{"formula": "clean (100)-oriented TiN surface", "case": "full inhibitor layer of p-toluidine (bound by toluidine → C7H8N* + ½ H2), in-plane cell area 1.78 nm², areal density of 5.6 molecules/nm²", "xc": "optB88-vdW//r²SCAN+rVV10", "remark": "r2SCAN+rVV10 missed its lab check on layers' densities and losses", "total reaction energy of the layer divided by its number of molecules [eV]": -1.20}
{"formula": "β-Si₃N₄(0001) with 6.0 Si-H/nm² and 6.0 NH/nm²", "case": "bis(cyclopentadienyl)ruthenium adsorbed, 1.50 nm² supercell", "xc": "transition-state theory on ωB97M-V//r²SCAN+rVV10", "remark": "not checked against measurements", "activation energy of non-dissociative desorption at 250 °C (Arrhenius) [eV]": 0.64, "log10 of the rate coefficient for molecular desorption in s⁻¹ at 150 °C": 9.0, "log10 of the rate coefficient for molecular desorption in s⁻¹ at 250 °C": 10.5, "log10 of the rate coefficient for molecular desorption in s⁻¹ at 350 °C": 11.5, "log10 of the rate coefficient for molecular desorption in s⁻¹ at 450 °C": 12.2}
{"formula": "a-HfO₂ (6.7 OH/nm²)", "case": "reaction [C6H5N]H* + Y(MeCp)3 → [C6H5N]Y(MeCp)2* + MeCpH (Y(MeCp)3 = tris(methylcyclopentadienyl)yttrium) at a full inhibitor layer of aniline (bound by aniline + OH* → C6H6N* + H2O; 4.2 per nm²), surface cell area 1.19 nm², p = 10 Pa", "xc": "transition-state theory on rev-vdW-DF2//r²SCAN+rVV10", "remark": "not checked against measurements; from a constrained structure, not a true saddle; one patch of a glass that a learned potential made; with estimated vibrations", "log10 of the forward rate constant from the adsorbed state (s⁻¹) at 250 °C": -25.1}
{"formula": "clean W(110) surface", "case": "reaction AlMe2(OiPr) → AlC4H10O* + CH3* (AlMe2(OiPr) = isopropoxodimethylaluminium) at a full inhibitor layer of aniline (bound by aniline → C6H6N* + ½ H2; 2.7 per nm²), 1.48 nm² supercell", "xc": "r²SCAN+rVV10", "remark": "not checked against measurements; an unconfirmed saddle; the inhibitors move aside, over an unknown barrier; the top may be a constrained point on the way into the layer", "ETS − E(separated reactants) [eV]": -0.24, "activation barrier from the adsorbed state [eV]": 1.11, "shift of the transition-state energy by the inhibitor, inhibited less uninhibited surface, each at its best site [eV]": 2.74}
{"formula": "bare Ru(0001)", "case": "reaction Ru(tmm)(CO)3 → Ru(tmm)(CO)2* + CO* (Ru(tmm)(CO)3 = tricarbonyl(trimethylenemethane)ruthenium) at a full inhibitor layer of butylsilane (bound by SiH3(nBu) → SiC4H10* + H2; 6.3 per nm²), 1.57 nm² cell", "xc": "r²SCAN+rVV10", "remark": "not checked against measurements; from a constrained structure, not a true saddle; other bonds change too; the inhibitors move aside, over an unknown barrier; the reference layer relaxed to a lower form", "ETS − E(separated reactants) [eV]": 6.54, "activation barrier from the adsorbed state [eV]": 6.93, "shift of the transition-state energy by the inhibitor, inhibited less uninhibited surface, each at its best site [eV]": 10.48}
{"formula": "amorphous Al2O3 with 7.2 OH per nm², carrying the product of O-H* + RuCp2 → O-Ru(C5H5)* + CpH", "case": "reaction Ru(C5H5)* + H2 → RuH* + CpH, 1.11 nm² cell", "xc": "r²SCAN+rVV10", "remark": "one patch of a glass that a learned potential made; the slab has a lower form", "Bader net atomic charge of the reacting Ru at the saddle point [e]": 0.82}
{"formula": "bare Cu(111)", "case": "bis(hexafluoroacetylacetonato)copper adsorbed on a full inhibitor layer of aniline (bound by aniline → C6H6N* + ½ H2; 5.4 per nm²), 1.48 nm² cell, gas at 10 Pa", "xc": "transition-state theory on r²SCAN+rVV10", "remark": "not checked against measurements; crowded by its periodic images; with estimated vibrations", "log10 θeq of the intact molecule at 250 °C, neglecting reactions": -5.9}
{"formula": "hydroxylated monoclinic ZrO2(-111), with 4.5 bridging OH per nm², carrying the product of O-H* + Ru(EtCp)(dmpd) → O-Ru(EtCp)* + Hdmpd", "case": "reaction Ru(EtCp)* + H2 → RuH* + EtCpH, surface cell area 1.33 nm², p = 10 Pa", "xc": "transition-state theory on optB88-vdW//r²SCAN+rVV10", "remark": "not checked against measurements; a barrierless path may exist; from a constrained structure, not a true saddle; includes a rearrangement of the surface; with estimated vibrations", "log10 of net reaction events per site per second at 150 °C, disregarding competing reactions": -24.8, "log10 of net reaction events per site per second at 250 °C, disregarding competing reactions": -18.6, "log10 of net reaction events per site per second at 350 °C, disregarding competing reactions": -14.4, "log10 of net reaction events per site per second at 450 °C, disregarding competing reactions": -11.4}
{"formula": "model Ru native oxide: disordered RuO₂ overlayer on Ru(0001), 3.8 OH per nm²", "case": "reaction Ru(chd)(CO)3 → Ru(chd)(CO)2* + CO (Ru(chd)(CO)3 = tricarbonyl(1,3-cyclohexadiene)ruthenium), 1.57 nm² supercell", "xc": "r²SCAN+rVV10", "remark": "not checked against measurements; one patch of a glass that a learned potential made; other bonds change too", "reaction energy before product desorption, relative to the separated reactants [eV]": -0.56, "ΔE, separated reactants → separated products [eV]": -0.42, "desorption energy of the gaseous by-product [eV]": 0.14}
{"formula": "Si(100)-2×1 fully covered by H–Si–Si–NH₂ dimers with the same orientation along the row", "case": "reaction [C4H9S]* + Ru(tmm)(CO)3 → [C4H9S]Ru(tmm)(CO)2* + CO (Ru(tmm)(CO)3 = tricarbonyl(trimethylenemethane)ruthenium) at a full inhibitor layer of butanethiol (bound by BuSH + NH2* → C4H9S* + NH3; 3.4 per nm²), less one molecule per cell,, 1.18 nm² supercell", "xc": "optB88-vdW//r²SCAN+rVV10", "remark": "not checked against measurements; an unconfirmed saddle", "ETS − E(separated reactants) [eV]": 0.95, "activation barrier from the adsorbed state [eV]": 1.77}
{"formula": "OH/H-terminated Si₀.₅Ge₀.₅(100) (Si-OH and Ge-H on every dimer, alternating from side to side along the row)", "case": "tetrakis(dimethylamido)hafnium adsorbed on a full inhibitor layer of (dimethylamino)trimethylsilane (bound by SiMe3(NMe2) + H* → SiC3H9* + C2H7N; 3.3 per nm²), less one molecule per cell,, 1.22 nm² supercell", "xc": "transition-state theory on r²SCAN+rVV10", "remark": "not checked against measurements; one random arrangement of the alloy; with estimated vibrations", "activation energy of non-dissociative desorption at 250 °C (Arrhenius) [eV]": 0.68, "log10 of the prefactor of molecular desorption in s⁻¹ at 250 °C": 19.1, "log10 of the rate coefficient for molecular desorption in s⁻¹ at 150 °C": 11.0, "log10 of the rate coefficient for molecular desorption in s⁻¹ at 250 °C": 12.6}
{"formula": "clean Pt(111) surface", "case": "reaction Ru(EtCp)(NC4H4) → C11H12NRu* + H* (by C-H scission; Ru(EtCp)(NC4H4) = (ethylcyclopentadienyl)(pyrrolyl)ruthenium), surface cell area 1.07 nm², p = 10 Pa", "xc": "transition-state theory on rev-vdW-DF2//r²SCAN+rVV10", "remark": "this method missed its lab check on sticking probabilities; a lower, reacted state exists; its electronic state is in doubt", "log10 of net reaction events per site per second at 150 °C, disregarding competing reactions": 4.2, "log10 of net reaction events per site per second at 250 °C, disregarding competing reactions": 4.2, "log10 of net reaction events per site per second at 350 °C, disregarding competing reactions": 4.1, "log10 of net reaction events per site per second at 450 °C, disregarding competing reactions": 4.1}